When ZrSe3 on In2Se3-tet is calculated with r²SCAN+rVV10 with HSE06 band edges, the barrier height for electrons going from In2Se3-tet to ZrSe3 is -0.565 eV.

When HfO2 (010) (Pbca) on MgSiN2 (010) (Pna21) is calculated with r²SCAN+rVV10 with HSE06 band edges, the barrier height for holes going from HfO2 to MgSiN2 is -0.877 eV and the barrier height for electrons going from MgSiN2 to HfO2 is -0.455 eV.